First-principles data

crystal  space group  case  method  result
CdSeMoO6  -  two-dimensional structure  HSE06@PBE  E_vac − E_CBM 4.59 eV
tetragonal LiInO2  -  -  WC  electron effective mass 0.29 m_e
tetragonal HfVO4  P-421m, tetragonal  -  r2SCAN  N(E) within ~0.4 eV of EF 0.358 states/eV per atom; spin polarisation in the vicinity of the Fermi level 100 %; largest local magnetic moment (spin contribution) 1.099 μ_B
rhombohedral Ag3PO3  R3c, rhombohedral  -  MACE-MPA-0 (machine-learned potential)  Voigt–Reuss–Hill shear modulus 14.81 GPa; polycrystalline Young's modulus (Hill) 41.59 GPa; elastic constant C11 91.86 GPa; elastic constant C12 54.94 GPa; elastic constant C13 55.67 GPa; elastic constant C33 151.2 GPa